Calculated properties

According to GGA-PBEsol, 211 MAX phase Nb2CAl has an electronic DOS in a window of about ±0.2 eV centered on the Fermi energy of 0.395 states/eV per atom. According to GGA-PBEsol, RuTaBa2O6 [P4/mmm] has an electronic DOS in a window of about ±0.2 eV centered on the Fermi energy of 0.311 states/eV per atom, an electron spin polarization in an energy window around EF of -25.37 % and a maximum local spin moment of 0.681 μB. According to PBE+D3(BJ), ordered Ge0.75Sn0.25C [P3m1] has an electronic DOS in a window of about ±0.2 eV centered on the Fermi energy of 0.217 states/eV per atom. According to GGA-PBEsol, FeCr3Si4 [R3] has an electronic DOS in a window of about ±0.2 eV centered on the Fermi energy of 0.752 states/eV per atom and an electron spin polarization in an energy window around EF of -7.38 %. At the LDA level, ZnSnS2 [P4mm] (on the lattice of CdSnS2) shows an electronic DOS in a window of about ±0.2 eV centered on the Fermi energy of 0.264 states/eV per atom and a mean Fermi velocity ⟨vF⟩ of 4.535 10⁵ m/s. According to r²SCAN, Sn2GePb7 [Imm2] has an electronic DOS in a window of about ±0.2 eV centered on the Fermi energy of 0.209 states/eV per atom. At the GGA-PBEsol level, PdFeHfSi2 [I-4m2] shows an electronic DOS in a window of about ±0.2 eV centered on the Fermi energy of 0.533 states/eV per atom. At the LDA level, Ti2Y2O3S3 [P-4m2] (pressure: 2.5 GPa) shows an electronic DOS in a window of about ±0.2 eV centered on the Fermi energy of 0.631 states/eV per atom and a maximum local spin moment of 0.000 μB. At the PW91 level, ordered Ta0.5Nb0.5Co3 [P4/mmm] shows an electronic DOS in a window of about ±0.2 eV centered on the Fermi energy of 1.048 states/eV per atom. According to GGA-PBEsol, TaBiAs2Cl2 [P-6m2] has an electronic DOS in a window of about ±0.2 eV centered on the Fermi energy of 0.498 states/eV per atom. According to r²SCAN+D3(BJ), CuZnSSe [P3m1] has an electronic DOS in a window of about ±0.2 eV centered on the Fermi energy of 0.477 states/eV per atom and a mean Fermi velocity ⟨vF⟩ of 3.907 10⁵ m/s. According to SCAN, CrZr2HfN4 [C2/m] (fixed HfZr2TiN4 cell) has an electronic DOS in a window of about ±0.2 eV centered on the Fermi energy of 0.312 states/eV per atom, an electron spin polarization in an energy window around EF of -1.06 % and a maximum local spin moment of 2.517 μB. According to GGA-PBE, GaVCGe [R3m] has an electronic DOS in a window of about ±0.2 eV centered on the Fermi energy of 0.621 states/eV per atom and a mean Fermi velocity ⟨vF⟩ of 4.056 10⁵ m/s. At the r²SCAN level, CuBa2TeSe6 [I4/m] (pressure: 1.5 GPa) shows an electronic DOS in a window of about ±0.2 eV centered on the Fermi energy of 0.232 states/eV per atom. According to r²SCAN, PtCuW2 [Pmm2] (fixed W2IrPt cell) has an electronic DOS in a window of about ±0.2 eV centered on the Fermi energy of 0.491 states/eV per atom and a mean Fermi velocity ⟨vF⟩ of 4.355 10⁵ m/s. According to AM05+SOC, Sn2AuCo [P-3m1] has an electronic DOS in a window of about ±0.2 eV centered on the Fermi energy of 0.561 states/eV per atom and a mean Fermi velocity ⟨vF⟩ of 6.042 10⁵ m/s. At the r²SCAN level, Bi3Zn4Sb [P-6m2] shows an electronic DOS in a window of about ±0.2 eV centered on the Fermi energy of 0.336 states/eV per atom. At the LDA level, a 2D sheet of GeIn2STe3 shows an electronic DOS in a window of about ±0.2 eV centered on the Fermi energy of 0.287 states/eV per atom. According to GGA-PBE, CuCoTi2 [P4mm] has an electronic DOS in a window of about ±0.2 eV centered on the Fermi energy of 1.017 states/eV per atom, a mean Fermi velocity ⟨vF⟩ of 2.106 10⁵ m/s, an electron spin polarization in an energy window around EF of -29.54 % and a maximum local spin moment of 0.874 μB. At the WC level, Al5Cu2Ni3 [P4/mmm] (uniaxial strain ε = +3% along [110]) (remark: doubtful: the k-mesh, or the interpolation on it, may be too coarse) shows an electronic DOS in a window of about ±0.2 eV centered on the Fermi energy of 0.269 states/eV per atom. According to r²SCAN, AgNb [Pmma] has an electronic DOS in a window of about ±0.2 eV centered on the Fermi energy of 0.594 states/eV per atom and a mean Fermi velocity ⟨vF⟩ of 4.656 10⁵ m/s. According to GGA-PBE, Mo2HfCN2 [P-3m1] has an electronic DOS in a window of about ±0.2 eV centered on the Fermi energy of 0.503 states/eV per atom. At the r²SCAN level, PdCo2 [P-3m1] (uniaxial strain ε = +1.5% along [0001]) shows an electronic DOS in a window of about ±0.2 eV centered on the Fermi energy of 0.842 states/eV per atom, a mean Fermi velocity ⟨vF⟩ of 3.793 10⁵ m/s, an electron spin polarization in an energy window around EF of -64.67 % and a maximum local spin moment of 1.992 μB. According to LDA, TaInO2 [R-3m] (pressure: 15 GPa) has an electronic DOS in a window of about ±0.2 eV centered on the Fermi energy of 0.294 states/eV per atom. According to optB86b-vdW, PtCo2Fe3 [P-3m1] has an electronic DOS in a window of about ±0.2 eV centered on the Fermi energy of 1.079 states/eV per atom, an electron spin polarization in an energy window around EF of -74.26 % and a maximum local spin moment of 2.718 μB. According to LAK, PtNiGeSi [Pmn21] (fixed IrPtGeSi cell) has an electronic DOS in a window of about ±0.2 eV centered on the Fermi energy of 0.324 states/eV per atom. At the WC level, RuCo [R-3m] (+5.4% shear strain between [11-20] and [1-100]) (remark: not the ground state) shows an electronic DOS in a window of about ±0.2 eV centered on the Fermi energy of 1.378 states/eV per atom, a mean Fermi velocity ⟨vF⟩ of 4.052 10⁵ m/s, an electron spin polarization in an energy window around EF of -6.10 % and a maximum local spin moment of 0.872 μB. At the LAK level, ordered Mg0.5Hg0.5Se [P4/mmm] (pressure: 1.5 GPa) shows an electronic DOS in a window of about ±0.2 eV centered on the Fermi energy of 0.234 states/eV per atom and a mean Fermi velocity ⟨vF⟩ of 5.300 10⁵ m/s. According to GGA-PBEsol, rock-salt gallium(III) phosphide has an electronic DOS in a window of about ±0.2 eV centered on the Fermi energy of 0.530 states/eV per atom, a mean Fermi velocity ⟨vF⟩ of 8.493 10⁵ m/s and an energy relative to wurtzite of 333.6 meV atom⁻¹. According to r²SCAN, Al2CuAg [Pmm2] (+4.5% [001] uniaxial strain, lateral dimensions fixed) has an electronic DOS in a window of about ±0.2 eV centered on the Fermi energy of 0.249 states/eV per atom, a mean Fermi velocity ⟨vF⟩ of 8.513 10⁵ m/s and an applied uniaxial stress (σ > 0 for tension) of 5.850 GPa. According to GGA-PBE, MoTi2HfN4 [P3m1] (pressure: 1.5 GPa) has an electronic DOS in a window of about ±0.2 eV centered on the Fermi energy of 0.586 states/eV per atom. According to GGA-PBEsol, ordered In0.75Ga0.25Sb [R3m] has an electronic DOS in a window of about ±0.2 eV centered on the Fermi energy of 0.044 states/eV per atom.